DFT results

reaction Ru(C6H6)(chd)* → Ru(chd)* + C6H6* on Ru(0001) precovered with 5.0 O per nm², 1.59 nm² cell, chd: 1,3-cyclohexadiene by harmonic transition-state theory on r2SCAN+rVV10//rev-vdW-DF2 (remark: the same calculation in rev-vdW-DF2 missed its lab check on clean surfaces' barriers; any barrier to entering the layer is left out; DFT didn't follow the whole path; the saddle is mainly another motion than the bond's breaking; may be too fast, as any rise to the separated fragments isn't counted) => log10 of the reactive sticking probability at 300 °C, assuming no blocking by the layer 0.0
the reaction HCOOH* → COOH* + H* on Rh(111) precovered with 3.0 CH2CHCH2 per nm², 1.01 nm² cell by harmonic transition-state theory on r2SCAN+rVV10//rev-vdW-DF2 (remark: the same calculation in rev-vdW-DF2 missed its lab check on clean surfaces' barriers; any barrier to entering the layer is left out; the slab's lower magnetic state isn't used) => log10 of the reactive sticking probability at 300 °C, assuming no blocking by the layer 0.0
splitting of CH3OH* into CH3* and OH* on the (110) face of molybdenum with preadsorbed fluorine at 10.7 × 10¹⁴ cm⁻², cell cross-section 1.12 nm^2 by harmonic transition-state theory on r2SCAN+rVV10//rev-vdW-DF2 (remark: the same calculation in rev-vdW-DF2 missed its lab check on clean surfaces' barriers; the layer has a lower arrangement that the search missed; counts from the reactant's rearranged layer; the top may be too high, as its layer is in a higher form than the reactant's; any barrier to entering the layer is left out) => log10 of the reactive sticking probability at 300 °C, assuming no blocking by the layer -0.4